Simulation summary

Cd4HgS5 (R3m)
functional: GGA-PBEsol
remark: without LO-TO splitting
highest phonon wavenumber at q = 0 (without LO–TO splitting): 294 cm⁻¹